DFT results

When Be on Si's site next to Ge on Si's site in 4H-SiC (space group P63mc) (4H polytype, charge -1, spin 1/2, on the hexagonal site of Si and the hexagonal site of Si, about C1 symmetry, nucleus: Si with 4 C at 1.85 to 1.90 Å, 1.85 Å from the atom with the most spin, mean of 2 alike) is calculated with DD-PBE0 on HSE06 geometries (remark: the isotropic part lacks core polarization), the ²⁹Si isotropic hf coupling (Axx + Ayy + Azz)/3 is 22.1 MHz and the A_dip(²⁹Si) (A∥ = A_iso + 2A_dip) is 0.44 MHz. We ran PBEsol on HSE06 geometries on substitutional Au paired with substitutional In in Si (charge 0, spin 1, about C3v symmetry, nucleus: Si with 3 Si at 2.34 to 2.36 Å and 1 Au at 2.40 Å, 2.4 Å from the atom with the most spin, mean of 3 alike) (remark: the ground state is unsure; the isotropic part lacks core polarization) and found that its ²⁹Si isotropic hf coupling (Axx + Ayy + Azz)/3 is -27.8 MHz and its A_dip(²⁹Si) (A∥ = A_iso + 2A_dip) is -11.0 MHz. We ran HSE06 hybrid DFT on Os on the Si site in alpha-quartz SiO2 (space group P3_221, No. 154) (charge +2, spin 1, about C2 symmetry, nucleus: Si with 4 O at 1.58 to 1.72 Å, 3.27 Å from the atom with the most spin, mean of 2 alike) (remark: the ground state is unsure; the isotropic part lacks core polarization) and found that its ²⁹Si isotropic hf coupling (Axx + Ayy + Azz)/3 is -3.91 MHz and its A_dip(²⁹Si) (A∥ = A_iso + 2A_dip) is -0.93 MHz. When the F interstitial paired with the O interstitial in zinc-blende Si0.5Ge0.5 (space group F-43m, No. 216) (an ordered alloy, charge 0, spin 1/2, about Cs symmetry, nucleus: Si with 4 Ge at 2.39 to 2.43 Å and 1 F at 2.70 Å, 6.13 Å from the atom with the most spin, mean of 2 alike) is calculated with DD-PBE0 on HSE06 geometries (remark: this charge is never the stable one; sensitive to the k-mesh; the isotropic part lacks core polarization), the ²⁹Si isotropic hf coupling (Axx + Ayy + Azz)/3 is -7.11 MHz and the A_dip(²⁹Si) (A∥ = A_iso + 2A_dip) is -3.05 MHz.